Q: What does DFT (r2SCAN) give for the (100) surface of MnPdGe [Pnma]?
A: The work function Φ is 4.20 eV.

Task: estimate the hybrid DFT (HSE06) result for CaBiSiO4Cl [P2/c].
Answer: calculated minimum direct band gap 3.97 eV

Q: What does DFT (r2SCAN) give for BaSrIn2Se5 [P21/c]?
A: The ρ_calc is 5.06 g/cm³, the E_compound − E_competing phases is 38 meV/atom and the cohesion energy is 3.84 eV atom⁻¹.

Task: estimate the DFT (r2SCAN) result for the (11-1) surface of MoMn5C3 [Cm].
Answer: surface energy γ 1.95 J/m2